magnesium copper germanide Mg2Cu3Ge (R-3m, No. 166); DFT-r2SCAN; field gradient Vzz (Mg) -0.93 ×10²¹ V/m²; field gradient's asymmetry (Mg) 0.00; quadrupole coupling size (Mg) 4.49 MHz; highest NQR line (Mg) 1.35 MHz; field gradient Vzz (Cu) -3.76 ×10²¹ V/m²; field gradient's asymmetry (Cu) 0.67
calcium rhodium arsenide CaRh2As2 (I4/mmm, No. 139); DFT-r2SCAN; colour CIELAB (L*) 77; colour CIELAB (a*) -1; colour CIELAB (b*) 6; colour CIELAB (C*) 6
VRu3 (P63/mmc); DFT-r2SCAN; mean interband ε2 from 800 to 2500 nm 60
rubidium magnesium bismuth antimonide RbMg4BiSb2 (P4/mmm, No. 123); r2SCAN+rVV10; electrons per atom (filled shells, Rb 4p) 6.0; band centre from the valence band top (filled shells, Rb 4p) -11.66 eV; electrons per atom (filled shells, Bi 6s) 1.8; band centre from the valence band top (filled shells, Bi 6s) -10.97 eV; electrons per atom (filled shells, Bi 6p) 5.0; band centre from the valence band top (filled shells, Bi 6p) -2.50 eV
Au6ZnSn (C2/m); DFT-r2SCAN; interband ε2 (0.5 eV) 87; interband ε2 (0.75 eV) 65; interband ε2 (1 eV) 38; interband ε2 (1.25 eV) 26; interband ε2 (1.5 eV) 18; interband ε2 (2 eV) 12
thallium neptunium chloride Tl3NpCl6 (P2_1/c, No. 14); r2SCAN+rVV10 shifted to the HSE06 gap; onset of direct absorption at 1 per μm 3.46 eV; theoretical onset above band gap 0.24 eV; onset of direct absorption at 10 per μm 4.58 eV; direct absorption at 589 nm 0.00 per μm; efficiency of an ideal solar cell 0.5 μm thick by direct absorption 1.3 %
silver mercury oxide AgHg5O6 (P-1, No. 2); r2SCAN+rVV10; electron mass within layers 1.3 m_e; electron density of states mass 2.2 m_e; effective density of conduction states at 300 K 8.3e+19 per cm³; distance to the next conduction band of its spin 0.53 eV; hole mass 2.8 m_e; hole mass within layers 2.2 m_e
intermetallic Fe2MoAl (P4/mmm, No. 123); DFT-r2SCAN; nearest neighbours (Fe–Al) 2.57 Å; nearest neighbours (Fe–Mo) 2.59 Å
barium copper plutonium nitride BaCuPu2N4 (Cmcm, No. 63); DFT-r2SCAN; field gradient Vzz (Ba) 10.1 ×10²¹ V/m²; field gradient's asymmetry (Ba) 0.76; quadrupole coupling size (Ba) 57.4 MHz; highest NQR line (Ba) 31.3 MHz; field gradient Vzz (Cu) 1.14 ×10²¹ V/m²; field gradient's asymmetry (Cu) 0.89
MnSe2 (manganese diselenide) (Cmce, No. 64); r2SCAN+rVV10; wavelength (dip in reflectance) 540 nm; reflectance (dip in reflectance) 41 %
intermetallic Au2TiSn (P4/mmm, No. 123); DFT-r2SCAN; interband ε2 (3 eV) 19; interband ε2 (5 eV) 7.7
erbium ytterbium sulfide Er2YbS4 (Pnma, No. 62); DFT-r2SCAN; bulk over shear modulus 1.89; longitudinal sound speed 4.31 km/s; transverse sound speed 2.40 km/s; mean sound speed 2.68 km/s; Debye temperature 282 K; minimum lattice thermal conductivity 0.63 W/(m K)